dimanganese arsenide(100) [No. 129], top layer Mn$_2$As, then Mn$_2$As | r²SCAN | azimuthally averaged tensile surface stress 1.3 N/m
Al3 Cs2 F12 Li1 [No. 166], Li vacancy | HSE (remark: further charges may be stable) | acceptor ionization energy (0/−1) 1.52 eV | (0/−1) CTL below the CBM 8.10 eV